1. Nb₂O₅ (space group Pmmn, no. 59): HSE06 formation energy -2.75 eV per atom [experimental value: Nb2O5 (phase not stated): formation enthalpy = -1939 kJ/mol (298 K)]
2. KCr4S8 (space group R-3m): r2SCAN formation energy -0.94 eV per atom
3. RbZr₂N₃ (space group P6₃/mmc, no. 194), ISPIN = 1: r2SCAN formation energy -1.50 eV per atom
4. Sr₂TaN₃ (space group C2/c, no. 15): r2SCAN+rVV10 formation energy -1.40 eV per atom
5. K₂Bi₂Ti₃O₁₀ (space group Aea2, no. 41): r2SCAN+rVV10 formation energy -2.61 eV per atom
6. Ba₂Th₃Sn₃C (space group P6₃/mcm, no. 193): r2SCAN formation energy -0.58 eV per atom
7. CsAg7Bi8F32 (space group P4/mmm), no spin: r2SCAN0 formation energy -2.21 eV per atom
8. CaC₂S₂O₆F₆ (space group R3̄, no. 148): r2SCAN+rVV10 formation energy -1.87 eV per atom
9. PbMoSbO₄ (space group P4₂/m, no. 84): r2SCAN+U+rVV10 formation energy -1.64 eV per atom
10. Ag₂Hg₂SiSe₃S₂ (space group P2₁, no. 4): r2SCAN formation energy -0.34 eV per atom
11. Zn₁₅Hf₁₆RuO₄₈ (space group P1, no. 1): HSE06 formation energy -2.70 eV per atom
12. K2Gd4MgHf2O12 (space group C2/c): r2SCAN formation energy -3.35 eV per atom
13. Ni₂Pd₆Au₃ZnAl₆ (space group Cm, no. 8): r2SCAN formation energy -0.65 eV per atom
14. K₂NaZn₄InF₁₂ (space group Imm2, no. 44): r2SCAN+rVV10 formation energy -2.69 eV per atom
15. In₃SeS₄ (space group Cm, no. 8): r2SCAN+rVV10 formation energy -0.62 eV per atom
16. Ba₂CdN₂ (space group I4/mmm, no. 139): r2SCAN formation energy -0.43 eV per atom